Simulation summary

amorphous ternary oxide containing indium and zinc in a mole ratio of 1 to 3, Zn atom (bonded to 4 O; 3.64 Å from the defect) at an O vacancy (charge +2; the missing O was bonded to 4 Zn; nearest metals Zn at 1.9 Å, Zn at 2.1 Å, Zn at 2.4 Å, Zn at 2.9 Å and Zn at 2.9 Å) by HSE06 on r2SCAN geometries (remark: such values missed their lab check; a learned potential made the glass) -> quadrupole coupling C_Q of ⁶⁷Zn -20.2 MHz
amorphous Ga-Zn oxide (Ga:Zn = 1:2), Zn atom (bonded to 5 O; to 4 O without the defect; 2.45 Å from the defect) at interstitial H (charge -1; as a hydroxyl; nearest metals Zn at 2.4 Å, Zn at 2.4 Å, Zn at 2.7 Å, Zn at 2.9 Å and Ga at 3.3 Å) by LAK on r2SCAN geometries (remark: such values missed their lab check; a learned potential made the glass; metals trap two of the electrons, and in HSE06 such forms are almost never as stable as charge +1; includes a lasting rearrangement of the glass; the sign means little, as η is near 1) -> quadrupole coupling C_Q of ⁶⁷Zn -17.6 MHz
amorphous In-Zn oxide (In:Zn = 1:2), Zn atom (bonded to 4 O; 3.55 Å from the defect) at two interstitial H from a split H2 (charge 0; as one H on metal and a hydroxyl; the metals nearest to either H are Zn at 1.6 Å, Zn at 2.4 Å, Zn at 2.4 Å, Zn at 2.5 Å and In at 2.6 Å) by DFT (r2SCAN) (remark: such values missed their lab check; a learned potential made the glass) -> quadrupole coupling C_Q of ⁶⁷Zn 41.6 MHz, field-gradient asymmetry η 0.28
amorphous Ga-Zn oxide (Ga:Zn = 1:5), Zn atom (bonded to 4 O at 1.91 to 2.04 Å), defect-free, quenched sample 5 by DFT (r2SCAN) (remark: such values missed their lab check; a learned potential made the glass; the sign means little, as η is near 1) -> quadrupole coupling C_Q of ⁶⁷Zn 19.8 MHz, field-gradient asymmetry η 0.90
a-In–Ga–Zn–O with cation ratio In:Ga:Zn = 5:1:3, Zn atom (bonded to 4 O at 1.94 to 2.08 Å), defect-free, quenched sample 5 by HSE06 on r2SCAN geometries (remark: such values missed their lab check; a learned potential made the glass) -> quadrupole coupling C_Q of ⁶⁷Zn 40.7 MHz
a-In–Ga–Zn–O with cation ratio In:Ga:Zn = 1:3:6, Zn atom (neighbours O at 1.88, 1.90, 1.92 and 2.21 Å; nearest metal Zn at 2.94 Å; 2.33 Å from the defect) at interstitial H (charge +1; as a hydroxyl; nearest metals Zn at 2.3 Å, Ga at 2.5 Å, Ga at 2.6 Å, Zn at 2.7 Å and Ga at 3.1 Å) by LAK on r2SCAN geometries (remark: such values missed their lab check; a learned potential made the glass) -> quadrupole coupling C_Q of ⁶⁷Zn 38.5 MHz, field-gradient asymmetry η 0.25
amorphous ternary oxide containing indium and zinc in a mole ratio of 1 to 5, Zn atom (bonded to 4 O; 3.89 Å from the defect) at an O vacancy with one H 2.2 Å away (charge -1; as H on metal; the missing O was bonded to 4 Zn; the metals nearest to the vacant site are Zn at 1.6 Å, Zn at 1.6 Å, Zn at 1.9 Å, Zn at 2.3 Å and Zn at 3.4 Å) by DFT (r2SCAN) (remark: such values missed their lab check; a learned potential made the glass; it may ionize in a larger cell; metals trap two of the electrons, and in HSE06 such forms are almost never as stable as charge +1) -> quadrupole coupling C_Q of ⁶⁷Zn 17.6 MHz, field-gradient asymmetry η 0.70
amorphous Ga-Zn oxide (Ga:Zn = 1:1), Zn atom (bonded to 4 O; 3.83 Å from the defect) at an O vacancy holding one H (charge +1; as H on metal; the missing O was bonded to 2 Ga and 1 Zn; nearest metals Ga at 1.8 Å, Zn at 2.0 Å, Ga at 2.8 Å, Ga at 3.5 Å and Ga at 3.6 Å) by DFT (r2SCAN) (remark: such values missed their lab check; a learned potential made the glass) -> quadrupole coupling C_Q of ⁶⁷Zn 15.8 MHz, field-gradient asymmetry η 0.22